Computed values

r2SCAN ΔSCF on r2SCAN+rVV10 geometries gives a surface Zr atom (bonded to 7 O, and to N of the adsorbate; 1.4 Å below the adsorbate-free surface's top heavy atom) beside the adsorbed product of the step O-H* + Ta(NMe2)5 → O-Ta(NMe2)4* + HNMe2 on hydroxylated (001) surface of monoclinic ZrO2 with 7.5 bridging OH groups per nm² (coverage 0.93 per nm²) (remark: its lab check passed, but had no case like this; the product may have lower forms; less sure for a transition metal in a compound) a zirconium 3d5/2 core-electron binding energy shift (ΔCEBE) from the same level in the substrate of 0.00 eV, a Zr 3d5/2 core-level shift excluding final-state screening, relative to the same line of the substrate of 0.12 eV and a final-state relaxation term in BE(Zr 3d5/2) − BE(substrate Zr 3d5/2) of -0.12 eV.